Simulation summary

At the DFT (r2SCAN) level, ScAlB2N4 (Pm) (remark: doubtful: the cell and its end members may not have kept one structure) shows an energy of mixing ΔE_mix (reference states: ScAl3N4 and ScB3N4, both in space group Pm) of 133.2 meV/atom.